Computed values

LDA+U predicts that Cs2MnCdBr6 (space group P-6m2) (2 + 2 superlattice) (remark: not the ground state) has a mean electron effective mass of 0.34 electron masses.
BLYP gives SrAsH (space group #160) a mean electron effective mass of 0.41 electron masses.
LDA gives Ca2Sn4Se3S3 (space group #13) (2 + 2 superlattice) (remark: doubtful: the gap is so narrow that the bands may be inverted) a mean electron effective mass of 0.14 electron masses.
PBEsol+D3(BJ) gives B2AsP (space group #26) a mean electron effective mass of 0.30 electron masses.
GGA-PBEsol gives silver aluminum gallium sulfide (Ag2AlGaS4) (space group #156) (2 + 2 superlattice) a mean electron effective mass of 0.40 electron masses.
HSE06 gives rubidium gold carbide (RbAuC2) (space group #131) a mean electron effective mass of 0.36 electron masses.
GGA-PBEsol predicts that cesium platinum hydride (Cs2PtH2) (space group #139) has a mean electron effective mass of 0.38 electron masses.
GGA-PBEsol gives HfFeZn4 (space group F-43m) (remark: doubtful) a mean electron effective mass of 2.43 electron masses.
GGA-PBEsol predicts that Na2SrSeS (space group #164) (4 + 4 superlattice) has a mean electron effective mass of 0.24 electron masses.
GGA-PBEsol predicts that beryllium gallium telluride (BeGa2Te4) (space group #82) has a mean electron effective mass of 0.31 electron masses.
GLLB-SC predicts that Mg2SeS (space group Pmc21) (1 + 1 superlattice) has a mean electron effective mass of 0.27 electron masses.
TPSS gives hexagonal Lu2O3 a mean electron effective mass of 0.29 electron masses.
r²SCAN gives Sr3MgSe2S2 (space group #99) (2 + 2 superlattice) a mean electron effective mass of 0.42 electron masses.
MN15-L gives CsSbS2 (space group #160) a mean electron effective mass of 0.26 electron masses.
GGA-PBEsol gives Cs2Pb2AsP (space group #160) (1 + 1 superlattice) a mean electron effective mass of 0.38 electron masses.
GGA-PBEsol gives Cu2InAlS2TeSe (space group #1) (2 + 2 superlattice) a mean electron effective mass of 0.10 electron masses.